Computed values

crystal & symmetry & system & functional & remark & result \\
\hline
copper (Cu) & No. 225 & W-Cl pair (W on Cu's site and Cl on Cu's site), separated by 2.47 Å, their lattice sites by 2.53 Å, 4 host atoms adjacent to both, 108-site supercell & PBEsol on rescaled r²SCAN geometries & the same calculation in r2SCAN missed its lab check on indium's pairs in Cu and Ag & binding energy (positive for attraction) -0.026 eV \\
low-cristobalite SiO$_{2}$ (101) facet terminated by single silanols at 4.9/nm² & - & C atom (in C6H18N3O3Sn; bonded to 2 H, N and O) of the adsorbed product of the step O-Sn(NMe2)3* + O3 → O-Sn(NMe2)2(NMeCH2-OOOH)* (earlier: Sn(NMe2)4 binds at O-H and loses NMe2 as HNMe2), θ = 0.61 nm⁻² & PBEsol ΔSCF on r²SCAN+rVV10 geometries & not checked against measurements; the product may have lower forms & C 1s BE shift vs. C bonded to 3 H and N in Sn(NMe2)4(g) 2.09 eV \\
LaF3(0001) & - & reaction La(OiPr)2* + F* → La vacancy + LaF(OiPr)2(g) at a top La atom (originally bonded to 9 F), 1.33 nm² cell & r²SCAN+rVV10 & not checked against measurements & energy change on desorption of the etch product 6.82 eV \\
atomic F adsorbed on fluorinated rutile SnO2(110), with 4.7 terminal F and 4.7 bridging F per nm² & - & θ = 0.78 nm⁻² & HSE06-D3//r²SCAN+rVV10 & not checked against measurements; depends on the slab's thickness & E$_{ads}$ (negative for stable adsorption) -0.11 eV; adsorption energy with respect to 1/2 F$_{2}$(g) 0.66 eV \\
cod adlayer on Rh(111) & - & 1.01 nm² cell, cod: 1,5-cyclooctadiene & rev-vdW-DF2 & a forced packing, past saturation & surface work function at 4.0 adsorbates/nm² 4.31 eV; layer-averaged Bader charge of the adsorbates at a surface density of 4.0 nm⁻² -0.17 e \\
HF-assisted hydrolysis of the Si–O bond in Si(CH$_{3}$)$_{3}$-OSiH$_{3}$ (a low-k organosilicate cluster model) in aqueous solution & - & direct mechanism with no adduct intermediate, 3 additional explicit waters, etchant concentration 1 mol/L & PBE0-D3(BJ)/SMD//B3LYP-D4 & this method missed its lab check; the change with temperature is unreliable & per-bond log10 TST rate (rate in s⁻¹) for 1 M etchant at T = 80 °C -5.2 \\
hydroxylated monoclinic-phase HfO$_{2}$ ($\bar{1}$11), OH site density 2.3 per nm² terminal plus 2.3 per nm² bridging & - & reaction O-H* + ZnEt2 → O-ZnEt* + C2H6 (first ligand exchange), surface supercell of 1.31 nm² & transition-state theory on HSE06-D3(BJ)//r²SCAN+rVV10 & r2SCAN+rVV10 missed its lab check on barriers; a higher saddle may lie on the way & log₁₀ of the first-order rate constant for reaction from the adsorbed state, in s⁻¹, at 100 °C 0.3; log₁₀ of the first-order rate constant for reaction from the adsorbed state, in s⁻¹, at 200 °C 3.0; log₁₀ of the first-order rate constant for reaction from the adsorbed state, in s⁻¹, at 300 °C 4.8; log₁₀ of the first-order rate constant for reaction from the adsorbed state, in s⁻¹, at 400 °C 6.0 \\
(10$\bar{1}$0) surface of β-Si$_{3}$N$_{4}$ with NH$_{2}$ and NH coverages of 4.5 and 4.5 nm⁻² & - & Cl atom (in Cl3Hf; bonded to Hf) of the adsorbed product of the step N-H* + HfCl4 → N-HfCl3* + HCl, θ = 0.76 nm⁻² & r²SCAN on r²SCAN+rVV10 geometries & the product may have lower forms & ground-state q$_{Bader}$(Cl) -0.61 e; Bader charge of Cl with the core hole (hole charge included) 0.11 e; Bader electron gain ΔN of the adsorbate in response to core ionization (overestimates the transferred charge) 0.21 \\
Cs–Os pair (neutral atoms, isolated) & - & lowest-energy electronic solution found & scalar-relativistic r²SCAN & - & excitation energy from the lowest to the next electron configuration found at 0.4 Å 0.67 eV; excitation energy from the lowest to the next electron configuration found at 0.5 Å 0.96 eV; excitation energy from the lowest to the next electron configuration found at 0.6 Å 0.39 eV; excitation energy from the lowest to the next electron configuration found at 0.7 Å 0.75 eV; excitation energy from the lowest to the next electron configuration found at 0.8 Å 0.46 eV; excitation energy from the lowest to the next electron configuration found at 0.9 Å 0.92 eV \\
wurtzite-type Al$_{0.67}$Sc$_{0.33}$N with zinc substituted on 4.17% and hafnium on 4.17% of the cation sites & - & cell and ions relaxed to zero stress, single Al$_{28}$Sc$_{16}$Hf$_{2}$Zn$_{2}$N$_{48}$ SQS cell & r²SCAN+rVV10 & - & effective coordination number around Zn 4.0; average bond length l$_{av}$ of Zn 2.040 Å; effective coordination number around N 3.8; average bond length l$_{av}$ of N 1.959 Å \\
OH-terminated amorphous Al$_{2}$O$_{3}$ (7.2 OH nm⁻²) & - & reaction O-H* + MoCp2H2 → O-MoH2(C5H5)* + CpH (MoCp2H2 = bis(cyclopentadienyl)dihydridomolybdenum), supercell area of 1.11 nm² & HSE06-D3(BJ)//r²SCAN+rVV10 & not checked against measurements; one patch of a glass that a learned potential made; the slab has a lower form & E(adsorbed products) − E(separated reactants) 0.03 eV; ΔE$_{rxn}$ (separated reactants → separated products) 0.65 eV; energy of desorption of the volatile product 0.62 eV \\
Si(OH)$_{3}$-OB(OH)$_{2}$ + HF reaction in water (Si–O cleavage, borosilicate glass cluster model) & - & 3 additional explicit H₂O, etchant at 1 mol L⁻¹, associative reaction path & ωB97M-V/C-PCM//B3LYP-D4 & this method missed its lab check; in ωB97M-V/SMD it lies below a neighboring minimum, so is no barrier from that side & G$_{rel}$ of the 2nd TS (H transfer, 25 °C, reference: reactants at infinite separation) 30.2 kJ/mol; ΔG(TS3, Si–O cleavage) vs. separated reactants at 25 °C 29.2 kJ/mol \\